Calculated properties

r2SCAN gives YMn2CP (#63) a fraction of incident sunlight absorbed by an opaque specimen of 49 %, a luminous transmittance of a 10 nm thick film of 28 %, a width of the photon-energy range with hyperbolic dispersion of 0.00 eV and an average imaginary part of the interband relative permittivity (800–2500 nm) of 30.